Within DD-RSH-CAM, the V_Sr defect in Al2SrGeO6 [C2/c, monoclinic] is found to have a transition level above valence band (0/-1) of 2.27 eV, a transition level below conduction band (0/-1) of 5.86 eV, a transition level above valence band (-1/-2) of 3.18 eV and a transition level below conduction band (-1/-2) of 4.95 eV.

The (0001) facet of yttrium silver gold sulfide Y2AgAuS4 [P-6m2, hexagonal] (terminated by a half-occupied layer of Ag, with S beneath, from the bulk band edges) was studied in r²SCAN+rVV10, where its ionization energy equals 5.26 eV.

Within DD-RSH-CAM, the H_i defect in dehydroxylated pyrophyllite (Al2Si4O11) is found to have a transition level above valence band (+1/-1) of 6.17 eV and a transition level below conduction band (+1/-1) of 2.96 eV.

The neutral V_Sn defect in barium tin fluoride BaSnF6 [R-3, rhombohedral] (Sn-rich) was studied in r2SCAN meta-GGA, where its defect formation energy equals 16.28 eV.

The V_Se defect in AlGaCu2Se2S2 [C2, monoclinic] was studied in DD-RSH-CAM, where its transition level above valence band (+2/0) equals 0.69 eV, its transition level below conduction band (+2/0) equals 2.14 eV, its transition level above valence band (0/-1) equals 2.08 eV, its transition level below conduction band (0/-1) equals 0.74 eV, its transition level above valence band (-1/-2) equals 2.29 eV and its transition level below conduction band (-1/-2) equals 0.54 eV.

C10H14Cl4CoN4 [C2/c, monoclinic] was studied in r²SCAN+rVV10, where its calculated least direct gap equals 2.19 eV.

Within r2SCAN meta-GGA, a (010)-oriented CuCoP2O8 surface [P2_1/m, monoclinic] (O-terminated, with O and CuCoP2O4 beneath, from the bulk band edges) is found to have an ionization energy of 8.12 eV.

Pb on Hf's site in HfO2 [Pca21] was studied in r²SCAN with HSE06 band edges, where its zero phonon line (hole capture at charge -1) equals 3.08 eV, its relaxation energy (hole capture at charge -1) equals 1.00 eV, its mean phonon energy (hole capture at charge -1) equals 62 meV, its lower bound on the Huang Rhys factor (hole capture at charge -1) equals 16.1, its classical barrier to nonradiative capture (hole capture at charge -1) equals 1.09 eV and its emission peak if radiative (hole capture at charge -1) equals 2.09 eV.

A random alloy of GdxCa1−xTiO3 (x = 0.25) [Pnma, orthorhombic] was studied in r²SCAN+U, where its mixing energy equals -4.0 meV/atom, its interaction parameter equals -0.108 eV per shared site, its net spin moment equals 0.30 μB/atom, its density equals 4.84 g/cm³ and its volume above Vegard's law equals -0.1 %.

The (011) surface of BaMoO3(SeO3) [P21/c] (ending in O over half a plane of O and O) was studied in r2SCAN meta-GGA, where its outer atoms move out from slab middle (O) equals -0.08 Å.

The (010) facet of barium manganese oxide Ba2MnO3 [C2/c, monoclinic] (terminated by a half-occupied layer of Mn4O2, with 2 O beneath) was studied in r²SCAN+U, where its outer atoms move out from slab middle (Mn) equals -0.23 Å and its outer atoms move out from slab middle (O) equals -0.02 Å.

a (10-11)-oriented NbCu3SeS3 surface [R3m, rhombohedral] (terminated by a half-occupied layer of Cu, with 2 S beneath and, on the other side, terminated by a half-occupied layer of Cu, with Se beneath) was studied in r2SCAN meta-GGA, where its mean surface energy equals 0.49 J/m², its empty surface states below conduction bottom equals 0.21 eV and its mean tensile surface stress averaged over directions equals -0.1 N/m.